DFT results

crystal & system & theory & remark & result \\
\hline
bilayer of GaSe-type In2SeTe (Te-In-In-Se from the bottom) on GaSe-type In2SeTe (Se-In-In-Te from the bottom) sliding from AbbA BaaB to AbbA CbbC stacking & atomic planes listed from the bottom, A/B/C for anions and a/b/c for cations & rev-vdW-DF2 & not checked against measurements; sensitive to the choice of valence shells & interlayer binding energy (in AbbA BaaB stacking) 16.26 meV/Å²; energy barrier to sliding out of AbbA BaaB stacking 23.05 meV per unit cell; sliding barrier per area (out of AbbA BaaB stacking) 1.521 meV/Å²; barrier to interlayer sliding starting from AbbA CbbC stacking 20.15 meV per unit cell; peak interlayer shear stress (out of AbbA BaaB stacking) 297 MPa \\
bilayer GaSe (parallel, AbbA BccB → AbbA CaaC sliding) & ε$_{xx}$ = ε$_{yy}$ = +2%, atomic planes listed from the bottom, A/B/C for anions and a/b/c for cations & LDA & not checked against measurements; the LDA lacks long-range dispersion & binding energy per area between adjacent layers 9.35 meV Å⁻² \\